Calculated properties

r2SCAN molecular dynamics predicts that one impact of a neutral 15 eV He atom on clean (100)-oriented tungsten surface (incident along the normal, on a line that passes 0.70 Å from W at the top and 1.64 Å from W 1.5 Å below the top, slab at 0 K, depths below the host's highest atom, negative above it) (remark: one trajectory, not a mean) has a kinetic energy of the slab (at 0.5 fs) of 0.00 eV, a kinetic energy of the slab (at 2.9 fs) of 0.00 eV, a kinetic energy of the slab (at 5.3 fs) of 0.00 eV, a kinetic energy of the slab (at 7.8 fs) of 0.00 eV, a kinetic energy of the slab (at 10.6 fs) of 0.11 eV and a kinetic energy of the slab (at 11.1 fs) of 0.20 eV.
r2SCAN molecular dynamics predicts that one impact of a neutral 50 eV Ar atom on rearranged form of amorphous SiO2 with F (incident along the normal, aimed at a point 0.1 Å from the middle of the widest gap between the top atoms, on a line that passes 1.84 Å from F 0.5 Å below the top and 1.56 Å from O 1.2 Å below the top, slab at 0 K, depths below the host's highest atom, negative above it) (remark: one trajectory, not a mean; a learned potential made the glass) has a kinetic energy of the slab (at 27.2 fs) of 5.34 eV, a kinetic energy of the slab (at 31.9 fs) of 4.65 eV, a kinetic energy of the slab (at 41.7 fs) of 11.70 eV, a kinetic energy of the slab (at 43.1 fs) of 13.89 eV, a kinetic energy of the slab (at 72.7 fs) of 15.95 eV and a kinetic energy of the slab (at 138.9 fs) of 18.99 eV.
r2SCAN molecular dynamics predicts that one impact of a neutral 5 eV H atom on fluorinated monoclinic HfO2(-111), with 18.3 F per nm² (incident along the normal, aimed at a point 0.1 Å from the highest Hf atom, on a line that passes 0.54 Å from F 1.8 Å above the top and 0.10 Å from Hf at the top, slab at 0 K, depths below the host's highest atom, negative above it) (remark: the total energy wasn't well conserved; one trajectory, not a mean) has a kinetic energy of the slab (at 0.3 fs) of 0.00 eV, a kinetic energy of the slab (at 2.3 fs) of 0.00 eV, a kinetic energy of the slab (at 4.4 fs) of 0.00 eV, a kinetic energy of the slab (at 6.6 fs) of 0.00 eV, a kinetic energy of the slab (at 8.4 fs) of 0.07 eV and a kinetic energy of the slab (at 9.3 fs) of 0.21 eV.
r2SCAN molecular dynamics predicts that one impact of a neutral 42 eV Ar atom on graphite (0001) (incident along the normal, on a line that passes 0.08 Å from C at the top and 1.36 Å from C at the top, slab at 0 K, depths below the host's highest atom, negative above it) (remark: one trajectory, not a mean) has a kinetic energy of the slab (at 0.9 fs) of 0.00 eV, a kinetic energy of the slab (at 5.5 fs) of 0.00 eV, a kinetic energy of the slab (at 10.1 fs) of 0.04 eV, a kinetic energy of the slab (at 15 fs) of 0.96 eV, a kinetic energy of the slab (at 19.8 fs) of 7.66 eV and a kinetic energy of the slab (at 22.3 fs) of 14.43 eV.